Simulation summary

1. Hf₃Nb₃TiC₇ (#8), neutral point defect V_C (site 4 of 7), 42-atom cell, from the pure elements: r2SCAN+SOC (remark: doubtful: it includes the strain energy of another functional's geometry) formation energy 0.91 eV
2. Ag₃TiF₇ (#160), neutral point defect Hᵢ, 33-atom cell, from the pure elements: SevenNet-l3i5 (machine-learned potential) formation energy -0.56 eV
3. Ti₃Co₂Pd₂As₄ (#6), neutral point defect V_Co (11-fold site), 33-atom cell, from the pure elements: PET-OMat-S (machine-learned potential) formation energy 1.00 eV
4. CsIrS₂ (#194), neutral point defect V_Cs, 32-atom cell, from the pure elements: PET-OMat-S (machine-learned potential) formation energy 0.63 eV
5. Ba4GeP (P4/mmm), neutral P vacancy, 24-atom cell, from the pure elements: r2SCAN formation energy 3.58 eV
6. Si2Te, neutral Si vacancy (next to 2 Si and 2 Te) in a sheet, 24-atom cell, Si-rich: PET-OMAD-S (machine-learned potential) (remark: doubtful) formation energy 0.97 eV
7. Sc4O (Pm-3m), neutral O interstitial, 35-atom cell, O-rich: HSE06 (remark: doubtful: it includes the strain energy of another functional's geometry) formation energy -6.51 eV
8. Cd₆Zn₂SSe₇ (#156), neutral point defect Sᵢ, 48-atom cell, from the pure elements: MACE-MPA-0+D3(BJ) (machine-learned potential) formation energy 0.67 eV
9. K₃NaP₂O₆F₂ (#164), neutral point defect Pᵢ, 42-atom cell, from the pure elements: HSE06 formation energy 4.54 eV
10. CsKMg₂Sb₂ (#99), neutral point defect V_Cs, 24-atom cell, from the pure elements: r2SCAN formation energy 2.12 eV
11. Ti₆PdSn (#200), neutral point defect V_Ti, 32-atom cell, from the pure elements: r2SCAN formation energy 2.35 eV
12. Nb₂F₅ (#229), neutral point defect V_F (site 1 of 2), 42-atom cell, Nb-rich: HSE06 (remark: doubtful: it includes the strain energy of another functional's geometry) formation energy 1.11 eV
13. MgRh₂Ga₄ (#136), neutral point defect V_Ga, 28-atom cell, from the pure elements: PBEsol formation energy 1.67 eV
14. BaAg2GeS4 (I222), neutral S vacancy, 32-atom cell, from the pure elements: rev-vdW-DF2 (remark: doubtful: it includes the strain energy of another functional's geometry) formation energy 1.73 eV
15. CaYPd₆ (#187), neutral point defect Ca_Pd (site 2 of 2), 24-atom cell, from the pure elements: rVV10 (remark: doubtful: it includes the strain energy of another functional's geometry) formation energy 0.04 eV
16. SnPtS2Te2 (Pm), neutral Te interstitial, 24-atom cell, from the pure elements: r2SCAN+D3(BJ) formation energy 2.23 eV
17. TiNb2Ge2 (P4/mbm), neutral Nb vacancy, 30-atom cell, from the pure elements: MS-PBEl (remark: doubtful: it includes the strain energy of another functional's geometry) formation energy 2.66 eV
18. In₂Ga₂SeTe₃ (#156), neutral point defect V_Te (site 1 of 3), 32-atom cell, from the pure elements: LDA (remark: doubtful: it includes the strain energy of another functional's geometry) formation energy 2.23 eV
19. Y₈CN₃ (#166), neutral point defect Yᵢ, 48-atom cell, from the pure elements: LDA (remark: doubtful: it includes the strain energy of another functional's geometry) formation energy 2.68 eV
20. Sr8ZnBi5 (I-4), neutral Bi interstitial, 28-atom cell, from the pure elements: SevenNet-0 (machine-learned potential) (remark: doubtful: a label or description may not fit the structure that was computed) formation energy -1.22 eV
21. ZrTi₂VSi₈ (#38), neutral point defect Vac_Si (next to 8 Si, 2 Ti, 1 V and 1 Zr), 36-atom cell, from the pure elements: r2SCAN formation energy 0.76 eV
22. beta-rubidium silanide, neutral point defect Rbᵢ, 30-atom cell, from the pure elements: LAK (remark: doubtful: it includes the strain energy of another functional's geometry) formation energy 1.83 eV
23. Ge₄Bi₃InTe₁₀ (#6), neutral point defect V_Ge (site 2 of 4), 36-atom cell, from the pure elements: r2SCAN+rVV10 formation energy 0.80 eV
24. Ca3AsClBr2 (P4/mmm), neutral Cl-on-As antisite, 28-atom cell, from the pure elements: PBEsol formation energy 0.72 eV
25. Nb₄VC₂N₃ (#38), neutral point defect Vac_Nb (site 2 of 4), 50-atom cell, from the pure elements: SevenNet-l3i5 (machine-learned potential) formation energy 2.67 eV
26. Ba₂In₃Ga₄Sn (#115), neutral point defect V_Ga (site 3 of 3), 30-atom cell, from the pure elements: PBEsol formation energy 0.61 eV
27. Cs₂PdH₂ (#58), neutral point defect V_Cs, 30-atom cell, from the pure elements: HSE06 (remark: doubtful: it includes the strain energy of another functional's geometry) formation energy 2.68 eV
28. VRu₂Zn (#123), neutral point defect Vac_V, 32-atom cell, from the pure elements: r2SCAN formation energy 4.40 eV
29. Hf2TiGeO8 (P2/m), neutral Ti-on-Hf antisite, 24-atom cell, from the pure elements: LDA (remark: doubtful: it includes the strain energy of another functional's geometry) formation energy 1.41 eV
30. NiSiP₂ (#115), neutral point defect P_Ni, 32-atom cell, from the pure elements: SOGGA (remark: doubtful: it includes the strain energy of another functional's geometry) formation energy 0.69 eV
31. Sc₂InAl₃N₆ (#164), neutral point defect Sc_Al (site 2 of 2), 48-atom cell, from the pure elements: optPBE-vdW (remark: doubtful: it includes the strain energy of another functional's geometry) formation energy -0.84 eV
32. Ta₂NbWRu₂ (#65), neutral point defect V_Ta, 24-atom cell, from the pure elements: r2SCAN+SOC formation energy 2.68 eV